DFT results

## arsenic vacancy near the interface between Al₂O₃ and Ga-terminated GaAs(001), distance into GaAs from interface 1 of 7.6 Å, interface 1 being the upper (001) face of GaAs with cation termination, against Al₂O₃, neighbours 4 Ga
HISS results
remark: one site in one model; the defect moves or rebonds away from this site; not converged with the cell's size; the same calculation in HSE06 missed its lab check
transition level above valence band of GaAs (-1/-3): 1.03 eV

## arsenic vacancy near the interface of (110)-oriented GaAs with HfO₂, site 3.1 Å inside GaAs from interface 1, where the upper (110) face of GaAs meets HfO₂, with 4 Ga nearest neighbours
HISS results
remark: one site in one model; the defect moves or rebonds away from this site; not converged with the cell's size; the same calculation in HSE06 missed its lab check
transition level above valence band of GaAs (-1/-3): 1.29 eV